First-principles data

CdI2-type MgI2 (P-3m1) / PBE+rVV10L / B0 14 GPa